r2SCAN meta-GGA predicts that CaYAu2 (space group P4/mmm) has a V_zz(Au) of -2.04 ×10²¹ V/m², an asymmetry parameter η of the Au EFG tensor of 0.00, an Au quadrupolar coupling constant C_Q (absolute value) of 27.0 MHz and a maximum gold nuclear quadrupole resonance (NQR) frequency of 13.5 MHz.
r²SCAN with spin–orbit coupling predicts that Ag3Fe(AsO4)2 (space group C2/m) has a magnetic anisotropy constant K of 0.042 MJ/m³ and a magnetocrystalline energy of 0.047 meV per magnetic atom.
r2SCAN meta-GGA predicts that NbCrSi (space group P-62m) has a magnetic ordering temperature in the mean-field approximation of 664 K, a Weiss constant θ of 664 K and a magnon energy bandwidth of 329 meV.
r2SCAN meta-GGA gives tin-119 Mössbauer spectra of ordered La2Sn0.5Ge0.5 (space group P21/m) an asymmetry parameter η of the Sn EFG tensor of 0.41.
r2SCAN meta-GGA gives Ca2IrAl3 (space group R-3m) an Ir quadrupolar coupling constant C_Q (absolute value) of 18.1 MHz and a maximum iridium nuclear quadrupole resonance (NQR) frequency of 9.07 MHz.
r²SCAN with spin–orbit coupling gives conduction-band electrons in BaMg3Sn2 (space group C2/m) (remark: The undoped crystal's own electrons and holes change the coefficient by 10 μV/K or more up to 10²¹ per cm³ at 300 K, up to 10²¹ at 600 K and up to 10²¹ at 900 K, and the second set's often at heavier doping and lower temperature too. Those values, of which some even have their sign reversed, hang on the overlap, and on giving electrons and holes the same relaxation time. r2SCAN can close a real gap. HSE06 gives these bands no gap) a Seebeck coefficient at 900 K and a carrier concentration of 1e+21 cm⁻³ of -4 uV/K.
r2SCAN meta-GGA predicts that non-crystalline Bi0.35Ti0.24Al0.1Te0.31O1.775 (remark: a learned potential made the glass) has a static dielectric constant of 23.072.
r2SCAN meta-GGA gives Ba2Pt2Zn (space group Fdd2) a V_zz(Pt) of -29.0 ×10²¹ V/m² and an asymmetry parameter η of the Pt EFG tensor of 0.72.
r2SCAN meta-GGA gives ZnAu2O4 (space group I41/amd) a V_zz(Au) of -9.91 ×10²¹ V/m² and an asymmetry parameter η of the Au EFG tensor of 0.11.
r²SCAN+rVV10 with HSE06 band edges gives TaMoN(001) on top of rhombohedral GeTe(11-20) (remark: this method failed a lab check: a barrier's change between two metals on one substrate) a barrier height Φ_Bn of 0.24 eV and a barrier height Φ_Bp of 0.36 eV.
r2SCAN meta-GGA gives TiPt3Zn2 (space group P4/mmm) a Neel temperature of 109 K.
r2SCAN meta-GGA predicts that SrPdWO6 (space group P312) has a one-dimensional rms displacement of Sr atoms at 0 K of 0.042 angstrom, a one-dimensional rms displacement of Pd atoms at 0 K of 0.032 angstrom, a one-dimensional rms displacement of W atoms at 0 K of 0.030 angstrom and a one-dimensional rms displacement of O atoms at 0 K of 0.057 angstrom.
HSE06 with spin–orbit coupling gives Nb4AlC3 (space group P63/mmc) an undoped Seebeck coefficient α at room temperature (scattering rate ∝ DOS) of 1 uV/K, an undoped Seebeck coefficient α at 600 K (scattering rate ∝ DOS) of -2 uV/K and an undoped Seebeck coefficient α at 900 K (scattering rate ∝ DOS) of -8 uV/K.
r²SCAN+U predicts that CrVMoO7 (space group P-1) (calculated at 600 K) has a lattice contribution to the thermal conductivity along a within one grain of size 100 nm of 2.2 W m-1 K-1, a lattice thermal conductivity along the b axis within a single 100 nm grain of 1.4 W m-1 K-1 and a lattice contribution to the thermal conductivity along c within one grain of size 100 nm of 1.8 W m-1 K-1.
r²SCAN+U predicts that a random alloy of Ni0.938Cr0.062O (space group Fm-3m) has a total spin moment per atom of 0.00 Bohr magnetons per atom.
r²SCAN with spin–orbit coupling gives MnCoNi2 (space group I4/mmm) an orbital moment per Mn atom (M ∥ c) of 0.013 μ_B and a local orbital moment on Mn for spin quantisation along the a axis of 0.013 μ_B.
r2SCAN meta-GGA gives iridium-193 Mössbauer spectra of Fe2IrPt (space group I4/mmm) a quadrupole splitting ΔE_Q of Ir of 0.86 mm/s, a V_zz(Ir) of 5.58 ×10²¹ V/m² and an asymmetry parameter η of the Ir EFG tensor of 0.00.
r²SCAN+U predicts that low-temperature V3O5 has a total magnetic moment per atom of 0.62 Bohr magnetons per atom.
r²SCAN with spin–orbit coupling predicts that LaVGe (space group P4/nmm) has a local orbital moment on La for spin quantisation along the a axis of -0.014 μ_B and an orbital moment per La atom (M ∥ c) of -0.014 μ_B.
HSE06 hybrid DFT gives La6PaO12 (space group R-3) a magnitude of the largest O magnetic moment within atomic spheres of 0.35 μ_B.
r2SCAN meta-GGA predicts that Ta3Sb(PO4)6 (space group R3) (calculated at 300 K) has an a-axis lattice thermal conductivity of 1.0 W m-1 K-1, a lattice thermal conductivity along the b axis of 1.0 W m-1 K-1 and a κ_ph ∥ c of 1.1 W m-1 K-1.
r²SCAN with HSE06 band edges gives interstitial Ta (Ta_i) in cubic Sc2O3 (space group Ia-3) (growth conditions giving the lowest defect formation energy) a formation energy with the Fermi level at midgap of 2.80 eV.
r2SCAN meta-GGA gives Fr2HgF4 (space group I4/mmm) a V_zz(Hg) of -13.5 ×10²¹ V/m², an asymmetry parameter η of the Hg EFG tensor of 0.00, a Hg quadrupolar coupling constant C_Q (absolute value) of 126 MHz and a maximum mercury nuclear quadrupole resonance (NQR) frequency of 63.1 MHz.
r²SCAN with HSE06 band edges gives Mn on Cu's site in Cu2In2TeS3 (space group C2) (in the growth that favours it most) (remark: further charges may be stable) a formation energy at the VBM for charge state +1 of -0.32 eV.